DFT results

Task: estimate the rev-vdW-DF2 result for SiH3 adsorbed on Mo(110) precovered with 8.0 O per nm² (1.12 nm² cell) (remark: the layer rearranges into a higher form than its reference, and a lower one may exist; an adsorbed state may be short-lived).
Answer: nearest-neighbour Si_ads–Mo_surf distance 2.52 angstrom, nearest-neighbour H_ads–Mo_surf distance 1.86 angstrom and longest intra-adsorbate Si-H bond length 1.72 angstrom